DFT results

We ran DFT-LDA on MoCu5 [No. 182] (remark: doubtful: the average over energy may be far from the value at the Fermi level itself, and can even change the other way) and found that its electronic density of states near the Fermi level (within about 0.4 eV) is 0.764 states/eV per atom.
When C54 TiSi2 (at 9 GPa) is calculated with r2SCAN meta-GGA, the electronic density of states near the Fermi level (within about 0.2 eV) is 0.327 states/eV per atom and the m.p. is 2142 K. Experiment gives TiSi2 (Fddd) at ambient pressure a melting point of 1500 °C (congruent).
When Cs2GeF6 [Fm-3m] is calculated with DFT (PBEsol), the frequency of the lowest Γ-point optical mode (negative values denote imaginary frequencies) is 58.96 cm-1, the ε∞ (isotropic average) is 2.107, the long-wavelength refractive index n∞ averaged over polarisation directions is 1.452 and the double refraction (ne − no) is 0.000.
We ran GW (G0W0 from PBE) on PbF2 [Fm-3m] and found that its calculated band gap Eg is 6.23 eV. Experiment gives it a band gap of 5.0 eV (cubic).
We ran DFT (PBEsol) on ordered Si2.5Ge0.5N4 [No. 6] (+1.5% uniaxial strain along [100]) and found that its average volume per atom is 10.9 Å3/atom.
When LiNbO3-type ZnTiO3 [R3c] is calculated with DFT (PBEsol), the average volume per atom is 10.2 Å3/atom.
When SnGeSi [No. 44] is calculated with LAK, the average volume per atom is 26.8 Å3/atom.
We ran DFT-LDA on Zn4TeSSe2 [P3m1] (-1% biaxial strain in the (0001) plane) and found that its average volume per atom is 21.6 Å3/atom.